Calculated properties

DD-RSH-CAM gives Au on Zn's site in ZnInGaO4 (R3m) a nearest-neighbour distance dNN of Au (neighbour: O), charge -1 of 1.97 angstrom and a magnitude of the Au displacement from its lattice site for defect charge -1 of 0.85 angstrom.